Computed values

Cu (space group Fm-3m), (11 9 -1) surface, unreconstructed, vicinal to (110) by LDA on rescaled PBEsol geometries (remark: not checked against measurements) => work function 4.8 eV
vanadium trialuminide(102) (space group I4/mmm), axes: 3.8 × 3.8 × 8.3 Å by RPBE//rev-vdW-DF2 (remark: not checked against measurements) => work function 4.0 eV
Pt-alloyed Rh(111), with a top-layer Pt fraction of 0.25 by RPBE (remark: the added element's arrangement is assumed) => work function 5.1 eV
cobalt disilicide(110), fluorite-type, no reconstruction, stepped surface with (111) terraces ending in a full Si-Co-Si layer, edge termination ranked second in stability by PBEsol at the midpoint of the chemical potential range, minimum coordination number 3 (on Si), 1 extra Si atom per period with respect to the crystal and its terraces by r2SCAN+rVV10 on rescaled PBEsol geometries (remark: not checked against measurements) => work function 5.1 eV
Al3Ni2(10-11) (space group P-3m1), outer planes as cut: Al/Al2/Ni/Ni at depths of 0.0/0.1/1.4/1.5 Å, axes: 4.0 × 4.0 × 4.9 Å by optB88-vdW//rev-vdW-DF2 (remark: not checked against measurements) => work function 3.9 eV
cobalt monosilicide(201) (space group P2_13), outer planes as cut: Si/Si/Co/Co at depths of 0.0/0.3/0.4/0.6 Å by optB88-vdW//rev-vdW-DF2 (remark: not checked against measurements) => work function 4.8 eV [observed: CoSi (P213): work function = 4.87 eV (polycrystal)]
ruthenium metal(10-15) (space group P6_3/mmc), outer planes as cut: Ru/Ru/Ru/Ru at depths of 0.0/0.7/0.8/1.5 Å by optB88-vdW//rev-vdW-DF2 (remark: not checked against measurements) => work function 4.9 eV [observed: Ru (hcp, P63/mmc): work function = 4.52 eV (photoelectric)]
scandium trialuminide(211) (space group Pm-3m), outer planes as cut: Al2/AlSc/Al2/AlSc at depths of 0.0/0.8/1.7/2.5 Å by optB88-vdW//rev-vdW-DF2 (remark: not checked against measurements) => work function 4.3 eV
rhodium monosilicide(011) (space group Pnma), outer planes as cut: Rh2/Si2/Si2/Rh2 at depths of 0.0/0.7/1.8/2.5 Å, axes: 5.6 × 3.1 × 6.4 Å by rev-vdW-DF2 (remark: not checked against measurements) => work function 4.7 eV
dinickel silicide(101) (space group Pnma), outer planes as cut: Ni/Ni/Ni/Si at depths of 0.0/0.3/0.4/0.7 Å, axes: 5.0 × 3.7 × 7.0 Å by rev-vdW-DF2 (remark: not checked against measurements) => work function 5.0 eV [observed: Ni2Si (Pnma): work function = 4.94 eV]
Ge-alloyed Ta(110), with a top-layer Ge fraction of 0.25 by RPBE (remark: the clean slab's structure differs between functionals; the added element's arrangement is assumed) => work function 4.2 eV
nickel disilicide(100) (space group Fm-3m), outer planes as cut: Ni/Si2/Ni/Si2 at depths of 0.0/1.4/2.7/4.1 Å by RPBE//rev-vdW-DF2 (remark: not checked against measurements) => work function 4.0 eV [observed: NiSi2 (Fm-3m): work function = 5.03 eV]